DFT results

Task: estimate the RPBE//r²SCAN+rVV10 result for the reaction O-H* + CoCp(CO)2 → O-Co(CO)2* + CpH (first ligand exchange) on hydroxylated α-Al₂O₃ substrate, (0001) face, bridging OH site density 15.3 nm⁻² (1.37 nm² simulation cell) (remark: r2SCAN+rVV10 missed its lab check on barriers).
Answer: activation energy from the adsorbed state 2.96 eV, TS energy vs. separated reactants 3.20 eV and Eb,rev referenced to the adsorbed products 0.02 eV